formula  space group  system  theory  result
K₂(OH)Br  P2₁/m  selenium replacing bromine  r²SCAN with HSE06 band edges  emission linewidth at room temperature for electron capture by the 0 charge state 0.53 eV
strontium magnesium iridium oxide (Sr₃MgIrO₆)  R3̄c  (112̄0)-oriented surface, 2 Sr termination above 2 O  DFT (r2SCAN)  μ_loc (topmost Ir atoms) 0.46 Bohr magnetons